Simulation summary

orthorhombic Ba-Ir-In compound Ba6Ir2In [Immm] was studied in r2SCAN meta-GGA, where its states at the Fermi level per eV per atom of its element (Ba 5d) equals 0.36, its states at the Fermi level per eV per atom of its element (Ir 5d) equals 0.38, its states at the Fermi level per eV per atom of its element (In 5s) equals 0.013 and its states at the Fermi level per eV per atom of its element (In 5p) equals 0.91.

Within r2SCAN meta-GGA, Hf5In4Al [P4/mmm] is found to have a states at the Fermi level per eV per atom of its element (Hf 5d) of 0.85, a states at the Fermi level per eV per atom of its element (In 5s) of 0.022, a states at the Fermi level per eV per atom of its element (In 5p) of 0.17 and a states at the Fermi level per eV per atom of its element (Al 3p) of 0.19.

orthorhombic YZrB4 (yttrium zirconium boride) [Immm] was studied in r2SCAN meta-GGA, where its states at the Fermi level per eV per atom of its element (Y 4d) equals 0.34, its states at the Fermi level per eV per atom of its element (Zr 4d) equals 0.49 and its states at the Fermi level per eV per atom of its element (B 2p) equals 0.078.

Within r2SCAN meta-GGA, TiCrRhAl [F-43m] is found to have a states at the Fermi level per eV per atom of its element (Ti 3d) of 0.83, a states at the Fermi level per eV per atom of its element (Cr 3d) of 1.73, a states at the Fermi level per eV per atom of its element (Rh 4d) of 0.31 and a states at the Fermi level per eV per atom of its element (Al 3p) of 0.074.